Relaxed structures from a DFT study of interstitial C near the interface of SiO2 on the polar faces of 4H-SiC (model 3)

They can include metastable forms and reference structures, such as a clean host or a free molecule. Learned potentials proposed many of the starting structures, and made any amorphous part.

A periodic cell (C92H8O62Si119, charge -2), relaxed in HSE06:
281
Lattice="11.0972 0 0 -0.4268 11.089 0 -0.2774 0.1456 26.3739" pbc="T T T"
C 4.11 4.503 0.622
C 3.275 7.489 0.588
C 8.037 0.798 0.669
C 5.024 1.53 0.706
C 10.127 3.018 0.733
C 7.122 3.769 0.676
C 5.51 9.655 0.682
C 0.039 0.058 0.758
C 1.953 2.186 0.754
C 1.151 5.226 0.752
C 9.291 5.972 0.788
C 6.309 6.715 0.768
C 0.333 8.176 0.797
C 8.514 8.982 0.811
C 2.413 10.416 0.843
Si 3.71 2.757 1.244
Si 9.772 1.268 1.28
Si 6.734 2.031 1.308
Si 0.724 3.502 1.344
Si 8.839 4.246 1.316
Si 5.838 4.987 1.309
Si 2.862 5.749 1.274
Si 8.025 7.209 1.349
Si 5.008 7.948 1.3
Si 4.188 10.888 1.289
Si -0.11 6.459 1.369
Si 2.031 8.66 1.375
Si 10.228 9.449 1.411
Si 7.178 10.189 1.361
Si 1.624 0.547 1.629
C 9.726 1.277 3.201
C 6.723 2.021 3.197
C 3.717 2.761 3.168
C 0.742 3.499 3.233
C 8.848 4.237 3.211
C 5.852 4.98 3.196
C 2.878 5.732 3.183
C 8.012 7.216 3.231
C 5.005 7.943 3.198
C 7.166 10.163 3.235
C 4.165 10.888 3.2
C -0.104 6.46 3.251
C 2.036 8.665 3.261
C 10.174 9.426 3.285
C 1.611 0.544 3.417
Si 6.299 0.296 3.844
Si 8.434 2.509 3.835
Si 5.432 3.254 3.819
Si 2.453 4.002 3.831
Si 7.569 5.473 3.836
Si 4.578 6.216 3.831
Si 6.719 8.432 3.845
Si 3.341 1.047 3.889
Si 0.306 1.793 3.908
Si 10.558 4.735 3.859
Si 1.604 6.943 3.872
Si 9.721 7.695 3.879
Si 3.739 9.168 3.861
Si 0.765 9.884 3.946
Si 8.876 10.652 3.872
C 6.296 0.288 5.735
C 8.43 2.506 5.73
C 5.435 3.249 5.716
C 2.456 3.994 5.729
C 10.565 4.734 5.749
C 7.57 5.47 5.728
C 4.58 6.211 5.724
C 6.715 8.423 5.736
C 3.324 1.039 5.77
C 0.314 1.783 5.784
C 1.604 6.945 5.76
C 9.713 7.689 5.765
C 3.734 9.167 5.752
C 0.755 9.895 5.815
C 8.863 10.642 5.76
Si 6.717 2.015 6.349
Si 5.858 4.977 6.348
Si 1.605 0.548 6.406
Si 9.706 1.279 6.383
Si 3.734 2.768 6.37
Si 0.751 3.509 6.386
Si 8.856 4.237 6.355
Si 2.881 5.714 6.375
Si -0.102 6.459 6.388
Si 8.001 7.194 6.365
Si 5.008 7.93 6.369
Si 2.035 8.663 6.409
Si 10.137 9.409 6.411
Si 7.151 10.143 6.369
Si 4.167 10.888 6.383
C 6.713 2.01 8.226
C 3.725 2.765 8.245
C 8.864 4.24 8.23
C 5.853 4.977 8.228
C 8.006 7.195 8.242
C 5.004 7.925 8.249
C 7.15 10.134 8.25
C 1.598 0.548 8.292
C 9.709 1.274 8.251
C 0.755 3.507 8.268
C 2.876 5.715 8.258
C -0.097 6.467 8.271
C 2.029 8.666 8.289
C 10.137 9.413 8.293
C 4.157 10.885 8.257
Si 7.147 3.745 8.831
Si 10.98 0.051 8.93
Si 8.002 0.775 8.863
Si 4.994 1.53 8.874
Si 2.032 2.277 8.924
Si 10.14 2.996 8.875
Si 4.143 4.479 8.891
Si 1.173 5.231 8.915
Si 9.292 5.972 8.877
Si 6.301 6.703 8.863
Si 3.3 7.429 8.918
Si 0.322 8.19 8.941
Si 8.435 8.908 8.917
Si 5.438 9.649 8.881
Si 2.451 10.394 8.913
C 7.997 0.763 10.73
C 10.139 2.986 10.745
C 7.15 3.746 10.686
C 6.309 6.703 10.733
C 4.98 1.529 10.75
C 2.034 2.282 10.823
C 4.132 4.477 10.777
C 1.167 5.233 10.804
C 9.309 5.976 10.753
C 3.292 7.42 10.812
C 0.327 8.205 10.847
C 8.444 8.895 10.819
C 5.435 9.639 10.756
C 2.446 10.398 10.794
C 10.543 11.147 10.827
Si 6.71 2.013 11.278
Si 8.869 4.238 11.301
Si 5.861 4.975 11.301
Si 1.593 0.551 11.436
Si 9.664 1.29 11.439
Si 0.726 3.506 11.426
Si 8.012 7.149 11.431
Si 5.014 7.906 11.383
Si 7.145 10.13 11.383
Si 4.161 10.882 11.385
Si 3.743 2.771 11.491
Si 2.862 5.691 11.482
Si -0.094 6.473 11.455
Si 2.046 8.685 11.477
Si 10.136 9.432 11.507
C 6.703 1.991 13.08
C 8.891 4.249 13.112
C 5.841 4.977 13.108
C 5.02 7.869 13.246
C 7.131 10.104 13.249
C 1.59 0.571 13.294
C 0.685 3.514 13.293
C 8.015 7.098 13.348
C 4.181 10.874 13.252
C 9.608 1.304 13.362
C 2.851 5.666 13.422
C -0.071 6.49 13.356
C 2.08 8.704 13.384
C 10.137 9.456 13.447
C 3.769 2.773 13.468
Si 6.307 0.325 13.758
Si 8.27 2.652 13.848
Si 6.729 8.345 13.832
Si 3.33 0.998 13.925
Si 0.251 1.788 13.873
Si 5.628 3.291 13.883
Si 10.495 4.769 13.882
Si 7.522 5.253 13.867
Si 4.614 6.128 13.854
Si 3.845 9.153 13.945
Si 1.644 6.989 14.023
Si 9.705 7.682 13.992
Si 0.804 9.965 14.039
Si 8.768 10.663 13.997
Si 2.344 3.911 14.1
C 7.148 3.724 15.085
O 6.428 0.55 15.367
O 3.362 0.736 15.507
O 0.175 1.808 15.472
O 10.11 4.947 15.477
O 4.843 5.916 15.46
H 9.688 7.673 15.471
O 6.701 8.249 15.452
O 1.761 7.191 15.649
O 4.234 9.109 15.561
O 8.429 10.688 15.623
O 1.953 3.691 15.694
O 1.022 10.096 15.651
H 7.152 3.72 16.169
Si 7.081 11.109 16.447
Si 5.539 8.733 16.483
Si 1.924 11.136 16.622
Si 0.962 2.597 16.684
Si 10.441 4.956 17.067
Si 4.691 6.029 17.061
Si 1.837 6.777 17.22
O 6.292 9.94 17.258
O -0.211 3.475 17.441
O 7.834 1.221 17.453
O 0.576 5.868 17.466
O 3.16 5.905 17.475
O 5.237 7.502 17.479
C 1.544 1.269 17.639
O 5.463 4.824 17.785
O 2.816 10.418 17.771
O 9.291 5.643 17.996
O 1.792 7.861 18.398
O 2.003 1.163 18.934
Si 7.591 1.702 18.957
O 7.062 3.229 19.02
Si 5.726 4.13 19.223
Si 9.603 6.386 19.429
O 10.527 7.719 19.448
Si 2.464 10.821 19.375
O 6.515 0.767 19.725
O 9.012 1.573 19.729
O 4.499 3.21 19.728
Si 0.944 8.309 19.714
O 3.697 9.6 19.853
O 1.134 9.889 19.858
O 8.156 6.833 19.982
O 5.997 5.325 20.277
O 10.322 5.25 20.361
O 5.846 7.993 20.517
O 3.537 0.744 20.589
Si 6.743 6.683 20.739
Si 4.007 2.224 20.947
Si 4.668 9.056 20.967
O 1.372 7.641 21.161
Si 6.306 0.692 21.344
Si 9.141 1.625 21.326
O 5.455 10.278 21.744
O 5.343 1.894 21.842
O 9.507 3.125 21.752
Si 10.343 4.495 21.779
O 3.002 3.09 21.882
O 10.228 0.632 21.991
O 7.749 1.102 21.979
O 2.838 5.747 22.115
O 3.823 8.194 22.066
O 7.103 6.456 22.319
Si 2.493 7.33 22.274
O 0.712 4.225 22.379
Si 2.304 4.316 22.632
O 9.566 5.436 22.825
O 8.779 9.637 23.268
Si 8.199 6.009 23.395
Si 9.532 11.062 23.427
O 2.046 7.603 23.866
O -0.112 11.024 24.137
O 2.631 4.276 24.248
O 8.68 7.275 24.268
Si 8.092 8.741 24.419
O 9.056 0.816 24.472
O 7.601 5.011 24.496
O 6.487 8.653 24.547
O 7.216 2.469 24.668
O 5.201 4.028 24.653
O 3.987 9.114 24.71
O 5.968 11.135 24.69
O 4.12 6.403 24.792
Si 3.195 7.728 25.04
Si 3.886 4.825 25.125
Si 7.62 1.012 25.181
Si 6.712 3.882 25.193
Si 5.404 9.695 25.197
Si 0.826 0.399 25.576
O 1.363 1.971 25.73
O 8.585 9.397 25.806
O 1.751 10.565 25.812
H 4.75 1.658 25.983
H 9.886 3.181 26.01
H 0.827 5.361 26.029
H 6.053 6.859 26.048
H 9.04 6.142 26.072
H 0.055 8.334 26.074

A periodic cell (C183H16O124Si238, charge +2), relaxed in HSE06:
561
Lattice="10.6704 11.089 0 -11.524 11.089 0 -0.2774 0.1456 26.3739" pbc="T T T"
C 4.113 4.492 0.636
C 3.276 7.475 0.596
C 3.697 15.592 0.6
C 2.843 18.586 0.586
C -0.97 3.013 0.747
C 5.508 9.638 0.691
C -5.591 9.659 0.682
C -3.49 11.886 0.67
C 7.602 11.875 0.688
C -6.5 12.618 0.717
C 4.603 12.615 0.707
C -1.396 14.105 0.736
C -4.4 14.855 0.692
C 6.712 14.857 0.681
C 0.726 16.312 0.749
C 0.034 0.057 0.761
C 1.954 2.186 0.766
C 1.15 5.221 0.764
C -1.802 5.967 0.809
C -4.784 6.717 0.764
C 6.307 6.706 0.78
C 0.333 8.171 0.803
C -2.586 8.982 0.825
C 8.511 8.982 0.824
C -8.691 10.417 0.84
C 2.412 10.41 0.835
C -0.389 11.144 0.751
C 1.531 13.274 0.75
C -2.232 17.058 0.796
C -0.097 19.264 0.801
Si 3.288 13.844 1.234
Si -2.249 4.243 1.335
Si 2.86 5.739 1.284
Si -6.087 7.949 1.296
Si 5.009 7.937 1.316
Si -6.916 10.89 1.291
Si 4.187 10.883 1.285
Si -1.752 12.356 1.279
Si 9.341 12.354 1.288
Si -4.791 13.117 1.318
Si 6.309 13.118 1.316
Si -7.815 13.839 1.26
Si 0.299 14.589 1.34
Si -2.681 15.333 1.325
Si -5.683 16.071 1.323
Si 5.423 16.075 1.303
Si 2.438 16.836 1.26
Si 0.723 3.498 1.354
Si -0.107 6.457 1.383
Si -3.068 7.207 1.357
Si 2.03 8.657 1.376
Si -0.868 9.448 1.414
Si -3.921 10.189 1.367
Si 7.173 10.181 1.379
Si -0.535 17.546 1.371
Si -3.499 18.294 1.354
Si 1.598 19.753 1.378
Si -1.297 20.537 1.417
Si -9.904 11.636 1.633
Si 1.2 11.634 1.624
C 0.744 3.498 3.245
C -2.245 4.236 3.228
C 2.881 5.73 3.193
C -3.082 7.215 3.241
C -6.089 7.943 3.196
C 5.006 7.939 3.211
C -3.932 10.164 3.24
C 7.164 10.161 3.25
C -6.932 10.888 3.205
C 4.168 10.886 3.202
C -1.795 12.364 3.203
C 9.3 12.364 3.212
C -4.798 13.109 3.206
C 6.3 13.111 3.207
C -7.806 13.849 3.182
C 3.296 13.851 3.165
C 0.319 14.587 3.232
C -2.673 15.325 3.219
C -5.669 16.068 3.209
C 5.432 16.069 3.195
C 2.458 16.82 3.174
C -3.51 18.305 3.238
C -0.1 6.459 3.265
C 2.04 8.665 3.265
C -0.92 9.426 3.291
C -0.527 17.547 3.254
C 1.611 19.755 3.264
C -1.349 20.515 3.292
C -9.913 11.632 3.423
C 1.188 11.631 3.415
Si 2.454 4.001 3.837
Si -3.523 5.474 3.841
Si 4.58 6.215 3.84
Si -4.375 8.433 3.845
Si -5.224 11.385 3.845
Si -3.085 13.597 3.835
Si 8.01 13.598 3.843
Si -6.09 14.343 3.824
Si 5.009 14.345 3.819
Si 2.032 15.089 3.822
Si -3.95 16.563 3.839
Si 4.157 17.304 3.824
Si 0.307 1.793 3.913
Si -0.535 4.736 3.869
Si 1.608 6.945 3.878
Si -1.373 7.697 3.885
Si 6.721 8.431 3.853
Si -7.356 9.168 3.857
Si 3.741 9.169 3.865
Si 0.768 9.885 3.946
Si -2.218 10.652 3.872
Si 8.876 10.652 3.877
Si 5.872 11.387 3.85
Si -8.183 12.135 3.89
Si 2.918 12.137 3.884
Si -0.116 12.881 3.904
Si -0.961 15.823 3.857
Si 1.182 18.031 3.864
Si -1.8 18.784 3.879
Si 0.338 20.973 3.946
C 2.459 4 5.741
C -3.52 5.473 5.74
C 4.584 6.215 5.737
C -4.376 8.426 5.741
C 6.721 8.427 5.748
C -5.223 11.38 5.74
C 5.873 11.382 5.747
C -3.087 13.597 5.735
C 8.009 13.6 5.745
C -6.083 14.342 5.724
C 5.016 14.343 5.723
C 2.036 15.084 5.727
C -3.947 16.562 5.736
C 4.161 17.302 5.724
C 0.317 1.787 5.793
C -0.527 4.739 5.766
C 1.609 6.951 5.772
C -1.379 7.694 5.777
C -7.358 9.169 5.753
C 3.738 9.172 5.762
C 0.76 9.899 5.821
C -2.229 10.644 5.766
C 8.867 10.647 5.771
C -8.197 12.131 5.776
C 2.903 12.131 5.772
C -0.107 12.873 5.785
C -0.953 15.824 5.751
C 1.184 18.034 5.757
C -1.806 18.782 5.77
C 0.332 20.987 5.819
Si -4.799 13.108 6.342
Si -2.66 15.328 6.35
Si -5.659 16.071 6.345
Si 5.439 16.07 6.346
Si 0.755 3.512 6.388
Si -2.234 4.242 6.362
Si 2.885 5.72 6.377
Si -0.097 6.464 6.393
Si -3.09 7.198 6.367
Si -6.081 7.931 6.359
Si 5.014 7.936 6.37
Si 2.039 8.669 6.41
Si -0.954 9.413 6.412
Si -3.94 10.145 6.364
Si 7.155 10.148 6.372
Si -6.925 10.889 6.371
Si 4.171 10.892 6.383
Si -9.916 11.639 6.397
Si 1.184 11.64 6.401
Si -1.81 12.37 6.378
Si 9.284 12.372 6.386
Si 6.297 13.108 6.353
Si -7.784 13.86 6.364
Si 3.315 13.858 6.364
Si 0.331 14.598 6.376
Si 2.461 16.802 6.361
Si -0.523 17.548 6.376
Si -3.517 18.287 6.363
Si 1.613 19.752 6.395
Si -1.383 20.501 6.406
C -4.802 13.102 8.227
C 6.298 13.103 8.243
C -7.792 13.858 8.248
C 3.309 13.854 8.249
C -2.652 15.33 8.234
C -5.661 16.071 8.233
C 5.438 16.07 8.239
C -3.51 18.287 8.249
C 0.76 3.51 8.283
C -2.225 4.245 8.252
C 2.88 5.723 8.271
C -0.092 6.472 8.29
C -3.084 7.198 8.258
C -6.084 7.926 8.251
C 5.012 7.933 8.26
C 2.033 8.675 8.303
C -0.952 9.415 8.308
C -3.938 10.134 8.256
C 7.158 10.14 8.266
C -6.933 10.886 8.256
C 4.164 10.888 8.269
C -9.922 11.639 8.295
C 1.179 11.639 8.299
C -1.806 12.362 8.256
C 9.29 12.367 8.266
C 0.335 14.595 8.268
C 2.457 16.801 8.253
C -0.518 17.554 8.267
C 1.607 19.753 8.286
C -1.382 20.505 8.299
Si -6.518 12.622 8.85
Si -4.368 14.838 8.823
Si 6.73 14.837 8.838
Si 2.04 2.277 8.907
Si -0.952 2.998 8.88
Si 4.154 4.487 8.875
Si 1.178 5.235 8.914
Si -1.799 5.977 8.889
Si -4.788 6.707 8.863
Si 6.308 6.709 8.86
Si 3.308 7.442 8.913
Si 0.33 8.193 8.949
Si -2.652 8.909 8.917
Si -5.65 9.65 8.864
Si 5.447 9.655 8.885
Si -8.641 10.395 8.885
Si 2.459 10.401 8.916
Si -0.533 11.142 8.928
Si 10.558 11.142 8.923
Si -3.513 11.866 8.851
Si 7.588 11.868 8.873
Si 4.58 12.62 8.871
Si 1.615 13.366 8.912
Si -1.376 14.085 8.864
Si 3.728 15.568 8.876
Si 0.753 16.319 8.895
Si -2.226 17.061 8.868
Si 2.883 18.512 8.889
Si -0.104 19.273 8.918
Si -3.083 19.998 8.914
C -3.934 3.751 10.707
C -3.522 11.853 10.727
C -6.53 12.621 10.738
C -1.377 14.072 10.746
C -4.365 14.838 10.689
C -5.207 17.8 10.74
C -0.95 2.987 10.769
C 4.144 4.487 10.771
C 1.173 5.235 10.822
C -1.786 5.984 10.785
C -4.783 6.712 10.754
C 3.301 7.443 10.82
C -2.644 8.899 10.839
C -5.657 9.643 10.757
C 5.448 9.649 10.774
C -8.644 10.392 10.779
C 2.457 10.408 10.814
C -0.542 11.148 10.845
C 10.552 11.146 10.843
C 7.592 11.857 10.759
C 4.575 12.618 10.759
C -9.48 13.366 10.824
C 1.62 13.372 10.824
C 3.722 15.566 10.771
C 0.748 16.321 10.797
C -2.208 17.063 10.756
C 2.875 18.501 10.794
C -0.103 19.283 10.837
C -3.071 19.985 10.831
C 0.335 8.206 10.878
Si -2.221 4.245 11.316
Si -5.227 4.977 11.3
Si -6.931 10.89 11.333
Si -4.8 13.107 11.261
Si 6.3 13.106 11.287
Si -2.645 15.327 11.291
Si -5.65 16.073 11.289
Si 0.736 3.503 11.404
Si 2.878 5.721 11.439
Si -3.083 7.162 11.448
Si -6.086 7.912 11.356
Si 5.027 7.918 11.384
Si -9.054 8.666 11.4
Si -3.942 10.137 11.366
Si 7.159 10.133 11.389
Si 4.176 10.889 11.393
Si -9.919 11.63 11.404
Si 1.18 11.647 11.437
Si -1.857 12.376 11.42
Si -7.762 13.865 11.434
Si 0.31 14.596 11.398
Si 2.446 16.772 11.443
Si -0.518 17.552 11.442
Si -3.502 18.238 11.424
Si -0.09 6.476 11.471
Si 2.051 8.702 11.488
Si -0.95 9.435 11.518
Si 9.255 12.382 11.456
Si 3.336 13.858 11.46
Si -1.381 20.512 11.492
C -2.191 4.259 13.145
C -5.245 4.989 13.12
C -4.815 13.084 13.076
C 6.302 13.084 13.1
C -2.622 15.337 13.113
C -5.669 16.077 13.107
C -3.968 10.115 13.245
C -6.92 10.889 13.233
C 0.721 3.497 13.307
C -6.099 7.885 13.266
C 5.035 7.885 13.262
C -9.027 8.672 13.313
C 7.156 10.108 13.268
C 4.201 10.884 13.28
C -9.907 11.633 13.296
C 1.177 11.683 13.323
C 0.277 14.605 13.28
C 2.878 5.718 13.38
C -0.067 6.483 13.408
C -3.1 7.123 13.406
C 2.082 8.735 13.425
C -1.921 12.388 13.355
C 9.227 12.401 13.446
C -7.731 13.876 13.438
C 3.373 13.865 13.442
C 2.44 16.744 13.4
C -0.49 17.563 13.371
C -3.496 18.188 13.353
C -0.953 9.462 13.493
C -1.367 20.531 13.464
Si -5.205 11.425 13.735
Si 6.747 8.348 13.839
Si -4.394 8.383 13.828
Si -7.306 9.165 13.781
Si 5.909 11.419 13.782
Si -0.192 12.888 13.841
Si -3.242 13.743 13.84
Si 0.312 1.758 13.881
Si -2.817 2.663 13.882
Si 2.421 3.991 13.915
Si -0.582 4.749 13.885
Si -3.573 5.266 13.886
Si 4.644 6.147 13.855
Si -8.181 12.119 13.859
Si 2.936 12.11 13.918
Si -5.867 14.397 13.868
Si 5.22 14.386 13.881
Si -1.021 15.837 13.877
Si -3.986 16.35 13.859
Si 4.188 17.212 13.852
Si 1.657 7.017 14.026
Si -1.391 7.689 14.03
Si 3.862 9.165 13.962
Si -10.275 9.914 13.963
Si 8.788 10.647 14.016
Si -2.334 10.666 13.999
Si 1.96 14.99 14.017
Si 1.23 18.047 13.983
Si -1.811 18.754 14.002
Si 0.805 10.004 14.07
C -3.947 3.739 15.108
C -4.364 14.815 15.085
O -5.16 11.606 15.365
O 6.062 11.641 15.396
O -0.841 4.695 15.542
O 4.827 5.896 15.473
O -6.267 5.975 15.472
H -1.408 7.644 15.516
O 6.709 8.228 15.462
O -4.618 8.383 15.451
O -8.139 11.873 15.512
O 2.994 11.931 15.54
O -0.352 12.991 15.452
O -1.364 15.908 15.505
H -1.821 18.737 15.484
O 0.507 1.741 15.555
O 2.105 3.905 15.587
O 4.239 9.137 15.592
O -9.842 9.936 15.601
O -2.712 10.679 15.635
O 1.626 14.74 15.65
O 1.445 18.282 15.612
O 1.815 7.214 15.661
O -7.155 9.378 15.698
O 1.001 10.261 15.713
O 8.483 10.64 15.651
H -3.955 3.732 16.193
Si -8.446 10.448 16.22
H -4.354 14.814 16.169
Si 1.141 2.909 16.404
Si -4.049 11.136 16.441
Si 5.557 8.725 16.484
Si 7.131 11.072 16.466
Si 0.589 13.767 16.506
Si -5.669 8.836 16.555
Si 1.959 11.273 16.594
Si -0.569 4.89 17.122
Si 4.701 6.026 17.073
Si -1.04 15.999 17.086
Si 4.216 17.142 17.062
Si 1.875 6.79 17.219
Si 1.428 17.846 17.172
O 6.309 9.922 17.274
O -4.912 10.026 17.316
O 1.271 12.563 17.319
C -8.715 13.467 17.304
O 0.575 5.921 17.446
O -3.708 12.339 17.433
O 0.091 17.067 17.396
O 0.157 3.45 17.531
O 3.16 5.864 17.495
O 5.21 7.507 17.489
O -6.094 7.606 17.476
O 7.529 12.241 17.487
O -0.387 14.58 17.507
O 2.692 16.902 17.476
O -7.641 13.487 17.58
O 2.688 10.546 17.821
O -8.352 10.671 17.784
O -6.062 15.921 17.836
O 5.087 16.039 17.814
O -1.754 5.44 18.056
O -2.195 16.588 18.06
O 1.441 18.989 18.325
O 1.83 7.86 18.42
O 6.571 14.25 18.911
Si -3.938 12.777 18.956
Si 7.17 12.751 18.958
O -4.445 14.307 19.036
Si 5.288 15.191 19.182
Si -5.735 15.25 19.275
O -0.571 7.62 19.435
Si -8.453 10.574 19.423
Si 2.553 10.553 19.434
Si -1.871 17.423 19.447
O -0.949 18.775 19.37
Si -1.454 6.249 19.477
O 4.015 14.28 19.578
Si 0.921 8.215 19.733
O -5.05 11.835 19.679
O 6.107 11.773 19.695
O -2.53 12.601 19.725
Si 0.543 19.338 19.66
O 1.14 9.828 19.844
O -9.875 9.868 19.767
O 8.551 12.759 19.804
O -6.958 14.351 19.849
O 3.804 9.648 19.935
O -7.202 9.654 19.877
O -2.911 6.656 20.009
O -8.397 12.096 20.001
O -3.299 17.922 19.98
O 2.602 12.055 20.053
O -5.082 5.171 20.35
O -5.435 16.414 20.328
O -0.659 5.148 20.368
O -1.114 16.363 20.416
O -5.216 7.824 20.472
O 5.904 7.968 20.474
Si 3.393 13.303 20.73
Si -4.313 6.517 20.795
Si -4.692 17.775 20.77
Si -7.634 13.279 20.866
Si -6.268 8.931 21.01
Si 4.766 8.971 21.041
O 1.006 18.76 21.104
O 1.388 7.61 21.167
Si -5.218 11.688 21.299
Si 5.828 11.722 21.304
Si -2.422 12.716 21.333
Si 8.596 12.816 21.416
O 4.58 12.681 21.636
O -5.419 10.134 21.692
O -1.974 14.198 21.697
O 2.478 14.19 21.711
O 5.536 10.204 21.773
O -6.511 12.539 21.754
O -8.622 14.087 21.834
Si -1.161 15.573 21.825
O -1.713 3.221 21.866
Si -0.744 4.504 21.851
O -3.897 12.357 21.937
O 3.842 8.092 22.021
O -7.256 8.18 22.021
O -1.408 11.65 21.974
O 9.672 11.783 22.02
O 7.146 12.36 21.989
O 2.79 5.664 22.098
O 2.394 16.831 22.078
Si 2.496 7.25 22.298
O -4.367 17.614 22.344
Si 2.075 18.406 22.278
O -3.986 6.361 22.37
O 0.683 4.123 22.464
O 0.286 15.309 22.457
Si 1.888 15.388 22.613
Si 2.279 4.239 22.671
O -1.436 5.62 22.766
O -1.983 16.478 22.851
O -2.285 9.558 23.28
O 8.747 9.674 23.285
Si -2.844 5.968 23.439
Si -1.582 11.008 23.442
Si -3.305 17.123 23.448
Si 9.492 11.099 23.469
O 1.611 18.735 23.827
O 2.059 7.568 23.858
O -11.229 11.072 24.126
O -0.118 11.05 24.117
O 2.665 4.193 24.25
O 2.317 15.299 24.184
O -2.764 18.391 24.272
O -2.518 7.229 24.367
Si -3.035 8.727 24.447
O -2.523 11.851 24.434
Si -3.422 19.832 24.441
O -3.261 4.808 24.452
O -4.643 8.702 24.513
O 8.59 11.963 24.482
O -3.964 16.158 24.531
O 6.502 8.579 24.569
O 4.886 15.301 24.606
O -7.136 9.146 24.691
O 4.005 9.059 24.691
O 5.99 11.053 24.679
O -5.183 11.183 24.689
O 6.613 13.476 24.695
O -4.248 13.59 24.666
O -6.312 15.078 24.659
O 4.101 6.356 24.779
O 3.64 17.527 24.76
Si -7.929 7.766 25.047
Si 3.9 4.782 25.146
Si 3.2 7.692 25.061
Si 3.504 15.943 25.107
Si 5.417 9.633 25.215
Si -5.72 9.729 25.201
Si -3.926 12.11 25.189
Si 7.151 12.069 25.213
Si -4.801 14.977 25.218
Si 6.339 14.956 25.199
Si -10.705 11.496 25.584
Si 0.401 11.488 25.572
O 1.367 1.973 25.741
O 0.941 13.058 25.725
O -2.535 9.4 25.816
O 8.569 9.427 25.819
O -9.361 10.557 25.807
O 1.747 10.555 25.802
H -1.212 3.183 26.023
H 0.821 5.359 26.04
H -5.04 6.866 26.043
H 4.338 12.741 25.983
H -6.778 12.751 25.993
H -1.64 14.273 26.012
H 0.39 16.449 26.025
H -2.046 6.128 26.094
H 6.049 6.846 26.06
H 0.052 8.325 26.08
H -2.478 17.225 26.081
H -0.378 19.423 26.078
